DFT results

transition-state theory on r2SCAN+rVV10 (no better than guessing on published processes) gives the initial uptake of MoO2Cl2 after the inhibitor (dimethylamino)trimethylsilane (100 Pa; a full layer wherever it stays) on bare Mo(110) versus 4H-SiC(0001), with one H on each top Si atom (precursor at 10 Pa) (remark: this method missed its lab check on sticking probabilities; first steps on ideal surfaces, not a film's selectivity; the limits are for a further step that takes 1 s or no time; this approach missed its lab check on selectivity; uptake on Mo(110) may be too high) a lower limit of log10 of the uptake rate on Mo(110) over that on H-terminated SiC (400 °C) of 11.3, a lower limit of log10 of the uptake rate on Mo(110) over that on H-terminated SiC (550 °C) of 10.1, a upper limit of log10 of the uptake rate on Mo(110) over that on H-terminated SiC (400 °C) of 12.4 and a upper limit of log10 of the uptake rate on Mo(110) over that on H-terminated SiC (550 °C) of 13.2.